First-principles data

Calculations on BaIn3Mg (I-4m2, No. 119) ((001) in-plane biaxial strain of +1%) with PBEsol+D3(BJ) yield a DOS within ~0.2 eV of EF of 0.326 states/eV per atom, an energy difference ΔE with respect to the unstrained lattice of 1.205 meV atom⁻¹ and an average of the two in-plane principal stresses (tension taken as positive) of 0.765 GPa.
Calculations on PdTe5 (P2/m, No. 10) (strained +1.8% in shear between [100] and [010]) with HSE yield a lowest optical phonon frequency at Γ (imaginary shown as negative) of 43.03 cm⁻¹.
Calculations on AlInN2 (P3m1, No. 156) with PET-OMAD-S (machine-learned potential) yield a bulk elastic modulus of 159 GPa.
Calculations on Y4Te3Se3S (C2) with HSE yield a theoretical energy gap of 2.18 eV.